amorphous Al64Si29Mg7 oxide / r²SCAN+rVV10 (remark: a learned potential made the glass) / harmonic heat capacity (500 K): 1.00 J/(g K) / harmonic heat capacity (600 K): 1.06 J/(g K)
melt-quenched amorphous 76.4Al2O3–6.6Ta2O5–11.3HfO2–5.7La2O3 (mol%) / r²SCAN+rVV10 (remark: a learned potential made the glass) / harmonic heat capacity (500 K): 0.691 J/(g K) / harmonic heat capacity (600 K): 0.725 J/(g K)
amorphous Si71P18Ca11 oxide / r²SCAN+rVV10 (remark: a learned potential made the glass) / harmonic heat capacity (100 K): 0.276 J/(g K) / harmonic heat capacity (150 K): 0.422 J/(g K) / harmonic heat capacity (200 K): 0.544 J/(g K) / harmonic heat capacity (250 K): 0.645 J/(g K) / harmonic heat capacity (300 K): 0.730 J/(g K) / harmonic heat capacity (400 K): 0.860 J/(g K)
amorphous Zr48Si26Hf17La9 oxide / r²SCAN+rVV10 (remark: a learned potential made the glass) / harmonic heat capacity (100 K): 0.168 J/(g K) / harmonic heat capacity (150 K): 0.258 J/(g K) / harmonic heat capacity (200 K): 0.328 J/(g K) / harmonic heat capacity (250 K): 0.382 J/(g K) / harmonic heat capacity (300 K): 0.423 J/(g K) / harmonic heat capacity (400 K): 0.478 J/(g K)
melt-quenched amorphous Hf0.73Al0.27O0.932N0.622 / r²SCAN+rVV10 (remark: a learned potential made the glass) / harmonic heat capacity (100 K): 0.117 J/(g K) / harmonic heat capacity (150 K): 0.174 J/(g K) / harmonic heat capacity (200 K): 0.222 J/(g K) / harmonic heat capacity (250 K): 0.259 J/(g K) / harmonic heat capacity (300 K): 0.287 J/(g K) / harmonic heat capacity (400 K): 0.324 J/(g K)
a-Fe67B21W12 / r²SCAN (remark: a learned potential made the glass) / harmonic heat capacity (500 K): 0.377 J/(g K) / harmonic heat capacity (600 K): 0.383 J/(g K)
melt-quenched amorphous 57.7SiO2–39.2MgO–3.1Al2O3 (mol%) / r²SCAN+rVV10 (remark: a learned potential made the glass) / harmonic heat capacity (500 K): 1.01 J/(g K) / harmonic heat capacity (600 K): 1.07 J/(g K)
melt-quenched amorphous Ge45As6Se49 / r²SCAN+rVV10 (remark: a learned potential made the glass) / harmonic heat capacity (100 K): 0.226 J/(g K) / harmonic heat capacity (150 K): 0.271 J/(g K) / harmonic heat capacity (200 K): 0.293 J/(g K) / harmonic heat capacity (250 K): 0.305 J/(g K) / harmonic heat capacity (300 K): 0.312 J/(g K) / harmonic heat capacity (400 K): 0.319 J/(g K)
melt-quenched amorphous 40.3In2O3–28.8ZnO–27.3MgO–3.6Ga2O3 (mol%) / r²SCAN+rVV10 (remark: a learned potential made the glass) / harmonic heat capacity (500 K): 0.492 J/(g K) / harmonic heat capacity (600 K): 0.506 J/(g K)
melt-quenched amorphous Si0.79Al0.21O0.421N0.983 / r²SCAN+rVV10 (remark: a learned potential made the glass) / harmonic heat capacity (500 K): 0.967 J/(g K) / harmonic heat capacity (600 K): 1.03 J/(g K)
melt-quenched amorphous 89.5SiO2–10.5Al2O3 (mol%) / r²SCAN+rVV10 (remark: a learned potential made the glass) / harmonic heat capacity (100 K): 0.264 J/(g K) / harmonic heat capacity (150 K): 0.416 J/(g K) / harmonic heat capacity (200 K): 0.545 J/(g K) / harmonic heat capacity (250 K): 0.653 J/(g K) / harmonic heat capacity (300 K): 0.744 J/(g K) / harmonic heat capacity (400 K): 0.882 J/(g K)
melt-quenched amorphous Si0.82Al0.18O0.456N0.969 / r²SCAN+rVV10 (remark: a learned potential made the glass) / harmonic heat capacity (500 K): 0.966 J/(g K) / harmonic heat capacity (600 K): 1.03 J/(g K)